## excess hole in strained MgO (ε = +0.2%, +2%)
HSE with exact exchange tuned to Koopmans' condition for each design results
self-localisation energy: 0.366 eV
hopping energy barrier ΔE_hop: 0.130 eV
photoionization energy of the trapped carrier: 1.78 eV
energy remaining after the hole is removed: 0.000 eV

## orthorhombic KRbS (#62)
HSE results
calculated smallest valence-to-conduction band separation at the same k-point: 3.41 eV

## trigonal Bi2Mg2Ra (#164)
r2SCAN+rVV10 results
calculated density: 6.54 g/cm3
energy above the convex hull of competing phases: -96 meV atom⁻¹
atomization energy per atom: 2.82 eV atom⁻¹

## tetragonal Pd2NpAs2 (#139)
r²SCAN results
net spin moment: 0.0 μB/atom

## orthorhombic TcCsO4 (#62)
HSE results
calculated smallest valence-to-conduction band separation at the same k-point: 5.13 eV

## GaP, doped with 10^15.5 cm⁻³ Mg, grown at 600 °C with anion share 0.7
VASP (PBEsol) results
remark: an upper limit
log₁₀ of the charge carried by compensating defects in e per cm³: 12

## GaAs, doped with 10^20.2 cm⁻³ Zn, grown at 700 °C with anion share 0.2 and 10^−2 bar of hydrogen, annealed at 500 °C
VASP (PBEsol) results
log₁₀ of the free-hole density nh in cm⁻³: 20.20
acceptor ionization energy EA: 0.0212 eV
log₁₀ of the charge carried by compensating defects in e per cm³: 15.39
dopant chemical potential relative to saturation: 0.00871 eV

## Σ5(210) Cu boundary containing Y solute
Our DFT code (PBE) results
interfacial work of separation: 2.45 J/m^2
solute segregation energy: -1.58 eV per solute
segregation energy of the least strongly bound solute atom: -1.58 eV
excess free volume per unit boundary area: 1.13 Å

## YPt (Pm-3m), (110) surface
GGA-PBE results
vacuum work function: 3.2 eV

## monoclinic Ge5O6F8 (#12)
r2SCAN+rVV10 results
ΔHf: -2.2 eV atom⁻¹

## Au(100)|NiO|NiO|NiO at +0.2% strain
PBE+U results
E_vac − EF: 4.00 eV
ordering energy: 73.1 meV
film force per unit width: -0.966 N/m
interfacial work of separation: 0.382 J/m^2

## monoclinic CdKPO4 (#9)
r²SCAN results
calculated density: 3.66 g/cm3
energy above the convex hull of competing phases: 21 meV atom⁻¹
atomization energy per atom: 4.57 eV atom⁻¹

## Si supercell with 1 Si removed and 1 C and 2 N inserted (structure 509351)
Our DFT code (PBEsol) results
E − E_start: -2.04 eV

## orthorhombic InBeF3 (#29), (120) surface plane
r2SCAN+rVV10 results
E_surf: 0.2 J/m^2

## IF5 (P4)
vdW-DF-cx results
calculated smallest valence-to-conduction band separation at the same k-point: 4.60 eV

## tetragonal PbO2 (#137)
HSE06+D3 results
calculated bandgap energy: 0.6 eV
measured: PbO2 (β, P42/mnm): optical gap = 1.7 eV

## hexagonal CuH (#186)
the study of doping limits (r2SCAN, against HSE06's band edges) results
n-type Fermi-level limit below EC: 0.74 eV
p-type Fermi level limit above Ev: -0.76 eV

## monoclinic Pb2TlO2Cl3 (#12)
optB86b-vdW results
net spin moment: 0.0 μB/atom

## crystal of GaP strained to +0.1% and doped with 3×10¹³ cadmium atoms per cubic centimeter
VASP (r2SCAN) results
EB: 72.2 meV
carrier freeze-out temperature: 81.1 K

## cubic ZnCu2Zr (#225)
r²SCAN results
calculated density: 8.06 g/cm3
energy above the convex hull of competing phases: -3 meV atom⁻¹
atomization energy per atom: 3.99 eV atom⁻¹
DOS at EF: 0.31 per eV per atom

## tetragonal PdSiI4 (#82)
HSE results
calculated bandgap energy: 1.8 eV

## Pt3Ga2Al2 (R-3m)
r²SCAN results
net spin moment: 0.0 μB/atom

## NaLiAl2O4 (R-3m)
r2SCAN+U ΔSCF (by force constants at a structure that a learned potential relaxed and DFT didn't) results
Eu²⁺ emission bandwidth at 300 K: 223 meV

## cubic AuCs (#225)
r²SCAN results
ΔHf: -0.3 eV atom⁻¹